PBEsol predicts that gallium arsenide in F-43m (at the lattice parameters of GaP) has an average nearest-neighbor distance of 2.355 Å and an avg. NN distance at the As site (4 neighbors) of 2.355 Å.

r2SCAN+D3(BJ) predicts that ordered Zr0.5Ti0.5S1.5Se0.5 in P3m1 (+3.6% shear deformation between [1-100] and [0001]) has an average nearest-neighbor distance of 2.510 Å, a minimum first-shell coordination distance d_min of Zr of 2.541 Å and a longest center-to-vertex distance in the Zr coordination polyhedron of 2.545 Å.

r2SCAN gives VCuI2F in P2/m (at the lattice parameters of VCuBr2F) an average nearest-neighbor distance of 2.382 Å and an avg. NN distance at the I site (4 neighbors) of 2.674 Å.

PBE predicts that ordered Sn0.2Si0.8C in I-4m2 (+1.8% shear deformation between [100] and [001]) has an average nearest-neighbor distance of 1.927 Å, a minimum first-shell coordination distance d_min of Sn of 2.126 Å and a longest center-to-vertex distance in the Sn coordination polyhedron of 2.145 Å.

LDA predicts that PtNi3GeSi3 in Pm (+4.5% shear deformation between [010] and [100]) has an average nearest-neighbor distance of 2.294 Å, a minimum first-shell coordination distance d_min of Pt of 2.353 Å and a longest center-to-vertex distance in the Pt coordination polyhedron of 2.784 Å.

PBE gives Mg6ZnS7 in R-3m (+1.5% uniaxial strain along [0001], other dimensions held) an average nearest-neighbor distance of 2.612 Å, a minimum first-shell coordination distance d_min of Mg of 2.620 Å and a longest center-to-vertex distance in the Mg coordination polyhedron of 2.630 Å.

PBEsol predicts that Co3Pd in R-3m (biaxially strained by -3% in the (0001) plane, cell otherwise fixed) has an average nearest-neighbor distance of 2.422 Å, a minimum first-shell coordination distance d_min of Pd of 2.480 Å and a longest center-to-vertex distance in the Pd coordination polyhedron of 2.604 Å.

r2SCAN gives RbLaS2 in R-3m (biaxially strained by +2.4% in the (10-10) plane, cell otherwise fixed) an average nearest-neighbor distance of 3.060 Å, a minimum first-shell coordination distance d_min of La of 2.931 Å and a longest center-to-vertex distance in the La coordination polyhedron of 2.958 Å.

PBE predicts that ordered KBr0.5I0.5 in P4/mmm (+4.5% shear deformation between [100] and [001]) has an average nearest-neighbor distance of 3.542 Å, a minimum first-shell coordination distance d_min of I of 3.666 Å and a longest center-to-vertex distance in the I coordination polyhedron of 3.720 Å.

r2SCAN predicts that anhydrite (calcium sulfate) (ε = +1.6% along [100], all other strain components zero) has an average nearest-neighbor distance of 1.622 Å, a minimum first-shell coordination distance d_min of S of 1.476 Å and a longest center-to-vertex distance in the S coordination polyhedron of 1.477 Å.

PBE gives Ba2Hf2O5S in I4/mmm (-2.25% uniaxial strain along [110], other dimensions held) an average nearest-neighbor distance of 2.301 Å, a minimum first-shell coordination distance d_min of O of 2.066 Å and a longest center-to-vertex distance in the O coordination polyhedron of 2.128 Å.

PBEsol gives Y2NClI2 in P-4m2 (at the lattice parameters of La2NClI2) an average nearest-neighbor distance of 2.942 Å and an avg. NN distance at the Y site (4 neighbors) of 2.709 Å.